Computed values

Calculations on the scandium zirconium antimonide Sc$_3$ZrSb$_4$ (No. 65) with r2SCAN+rVV10 yield a bulk modulus B of 79 GPa.